First-principles data

Calculations on La4Rh3As2Te2 [Imm2, #44] with DFT-PBE yield a net magnetic moment of 0.00 μB/atom.
With r2SCAN+D3, we obtain for Ca(OH)2 [Pmn21] a net magnetic moment of 0.00 μB/atom.
With DFT-r2SCAN, we obtain for L21 Rh2CoSn a net magnetic moment of 0.72 μB/atom. As measured, Rh2CoSn (phase not stated) has a saturation moment per atom of 0.412 μB (77 K, in 7 kOe).
Calculations on K2LiBi intermetallic [P63/mmc, #194] with DFT-PBE yield a net magnetic moment of 0.00 μB/atom.
With DFT-r2SCAN, we obtain for SiNH [Pca21, #29] a net magnetic moment of 0.00 μB/atom.
Calculations on KHAs2O6 [P1] with DFT-HSE06 yield a net magnetic moment of 0.00 μB/atom.
With vdW-DF3-opt2, we obtain for La3Te2I2 [R-3m, #166] a net magnetic moment of 0.00 μB/atom.
With DFT-PBE, we obtain for Lu4(CN2)3Cl6 [P1, #1] a net magnetic moment of 0.00 μB/atom.